DFT results

We ran HSE06 hybrid DFT on PtS2Se4V2 (space group P3m1, #156) and found that its total magnetic moment per atom is 0.24 μB/atom.
When Co2NiPt5 (space group I4/mmm, #139) is calculated with r2SCAN meta-GGA, the total magnetic moment per atom is 0.85 μB/atom.
We ran BEEF-vdW on inverse Heusler CoFe2Ga and found that its total magnetic moment per atom is 1.40 μB/atom. In the lab, CoFe2Ga (L2_1, Fm-3m) shows a saturation moment per atom of 1.27 μB.
When FeHf2Mn3 (space group R-3m, #166) (+2% uniaxial strain along [0001], other dimensions held) is calculated with optB86b-vdW, the total magnetic moment per atom is 0.52 μB/atom.
When CoGaNi2 (space group P4/mmm, #123) (-3% uniaxial strain along [001], other dimensions held) is calculated with HSE06 hybrid DFT, the total magnetic moment per atom is 0.76 μB/atom.
When Co3CuNi2 (space group P4/mmm, #123) (on the lattice of PtNi2Co3) is calculated with PBEsol+SOC, the total magnetic moment per atom is 1.09 μB/atom.
We ran DFT-LDA on CoTaO3 (space group R-3) (on the lattice of CoVO3) and found that its total magnetic moment per atom is 0.40 μB/atom.
We ran r2SCAN meta-GGA on Co2Ni2SnY (space group Cmmm, #65) and found that its total magnetic moment per atom is 0.70 μB/atom.
We ran r2SCAN+rVV10 on MnRuNiAl (space group F-43m) (+0.75% uniaxial strain along [001]) and found that its total magnetic moment per atom is 1.01 μB/atom.
When F6SrV (space group R-3m, #166) (on the lattice of BaVF6) is calculated with DFT (PBEsol), the total magnetic moment per atom is 0.12 μB/atom.
We ran r2SCAN+SOC on PtVTe3S (space group P3m1) and found that its total magnetic moment per atom is 0.27 μB/atom.
We ran PBEsol+SOC on Ru4V3Zr (space group P4/mmm, #123) and found that its total magnetic moment per atom is 0.23 μB/atom.
We ran rev-vdW-DF2 on FeNiPt2 (space group Cmmm, #65) and found that its total magnetic moment per atom is 1.17 μB/atom.
We ran r2SCAN+D3(BJ)-ATM on F6FrOs (space group R-3m, #166) (-1% biaxial strain in the (10-10) plane) and found that its total magnetic moment per atom is 0.38 μB/atom.
When Mn3Pd (space group Pm-3m) is calculated with optB88-vdW, the total magnetic moment per atom is 0.29 μB/atom.
We ran PBEsol+SOC on Br4LiNi (space group I-4, #82) (remark: not the ground state) and found that its total magnetic moment per atom is 0.49 μB/atom.
We ran DFT-LDA on CGa2Mn2Y (space group P4/mmm, #123) (-3% uniaxial strain along [100], other dimensions held) and found that its total magnetic moment per atom is 0.26 μB/atom.
We ran r2SCAN+D3(BJ)-ATM on In6Ti (space group Fm-3m, #225) (on the lattice of ZrIn6) (remark: doubtful) and found that its total magnetic moment per atom is 0.06 μB/atom.
We ran r2SCAN meta-GGA on CoCuGaZn (space group F-43m, #216) and found that its total magnetic moment per atom is 0.36 μB/atom.
When ordered Fe2Al0.5Ga0.5B2 (space group C2/m, #12) is calculated with r2SCAN meta-GGA, the total magnetic moment per atom is 0.60 μB/atom.
When GaIrRuV (space group F-43m, #216) (at 1.5 GPa) is calculated with r2SCAN meta-GGA, the total magnetic moment per atom is 0.25 μB/atom.
When NiAs-type CrTe (space group P63/mmc) is calculated with DFT-LDA, the total magnetic moment per atom is 1.48 μB/atom. When it is measured, the saturation moment per atom is 1.25 μB (0 K).
We ran DFT (PBEsol) on LaPdNi4 (space group Cmmm) and found that its total magnetic moment per atom is 0.18 μB/atom.
We ran MS1 on DyNaS2 (space group R-3m, #166) (-1% biaxial strain in the (11-20) plane) and found that its total magnetic moment per atom is 1.25 μB/atom.